First-principles data

Rh(111) slab carrying adsorbed Rh(cyclo[CH₂CH₂CHCHCH₂CHCHCH])
functional: RPBE//rev-vdW-DF2
remark: the same calculation in rev-vdW-DF2 missed its lab check
formation energy, ΔE_form, using solid Rh, CH₄ gas and H₂ gas as references: 9.61 eV

the gas-phase reaction La(dmap)3 → La(dmap)2 + dmap, dmap: 1-dimethylamino-2-propoxo
functional: ωB97M-V//PBE0-D3(BJ)
remark: not checked against measurements; the functionals disagree widely
BDE at 298 K: 530.2 kJ/mol
Gibbs free energy change of the reaction at 298 K and 1 bar: 468 kJ/mol
Gibbs free energy change of the reaction at 500 K and 1 bar: 423 kJ/mol
Gibbs free energy change of the reaction at 700 K and 1 bar: 378 kJ/mol

interstitial nitrogen just below the silicon-terminated (101̄2) surface of TaSi₂, N: 1.0 at./nm², strongest-binding site ≤ 2.15 Å deep
functional: BEEF-vdW on rescaled rev-vdW-DF2 geometries
remark: the same calculation in rev-vdW-DF2 missed its lab check on pure metals
ΔE_abs for NH₃(g) → N(abs) + 3/2 H₂(g) (negative if exothermic): 1.39 eV
E − E(N on surface): 1.79 eV

polar orthorhombic ZrO₂ (space group 29) with cation-site Y at 6.25% and compensating O vacancies on 1.56% of the O sublattice, (001) thin film under +1% biaxial strain, one quasirandom Zr₃₀Y₂O₆₃ supercell
functional: r2SCAN+rVV10
remark: not checked against measurements
a-axis lattice parameter: 5.333 angstrom
lattice constant b: 5.127 angstrom
c lattice parameter: 5.080 angstrom

Sc₃NiC₄ (Immm), r2SCAN-optimized geometry with lattice parameters a < b < c
functional: HSE06 + Boltzmann transport with a constant relaxation time
remark: the same calculation in r2SCAN missed its lab check on Hall coefficients for a constant mean free path; the mean Hall coefficient's sign depends on the scattering that is assumed; so anisotropic that a polycrystal's value can lie far from the mean
low-field Hall coefficient R0 for H ∥ a at T = 295 K: 34.7 ×10⁻¹⁰ m³/C
normal Hall coefficient at 295 K (low field along b, negative for n-type conduction): 3.27 ×10⁻¹⁰ m³/C
low-field ordinary Hall coefficient RH at 295 K for B ∥ c: 7.28 ×10⁻¹⁰ m³/C
295 K ordinary Hall coeff. (low field, avg. over directions, − for electrons, + for holes): 15.1 ×10⁻¹⁰ m³/C

amorphous SiO₂ with a surface OH density of 4.1 nm⁻², N atom (bonded to 2 C and Zr; one of 3 alike) of intact adsorbed Zr(NMe2)4, surface coverage 0.69 nm⁻²
functional: PBEsol ΔSCF on r2SCAN+rVV10 geometries
remark: its lab check passed, but had no case like this; one small patch, and a learned potential made the glass; the surface is metastable, as it has a lower form; at best metastable, as a reacted form is lower
N 1s binding energy (referenced to the vacuum level of the adsorbate-free surface, calibrated to one measured line): 402.95 eV

clean In₂O₃(111) slab with the bixbyite structure, top In atom (originally bonded to 5 O) carrying 3 Cl and 1 CO (the surface has 3 H on its O atoms), periodic surface cell, 1.78 nm² in area
functional: r2SCAN+rVV10
remark: a state may be metastable
net Bader charge on the In atom: 1.76 e
total Bader charge on the ligands: -1.89 e
outward movement of the In atom: 2.44 angstrom
length of the shortest bond between In and a surface atom: 2.01 angstrom
no. of In-surface bonds left: 1

reaction AlH(CH₃)₂Cl* + Ti(CH₃)Cl₂* → Ti(CH₃)₂Cl₂* + AlH(CH₃)Cl* on the Al-terminated Al₃Ti(110) surface
functional: RPBE//rev-vdW-DF2
remark: this method puts whole depositions too far uphill
reaction energy with each species adsorbed separately: -0.37 eV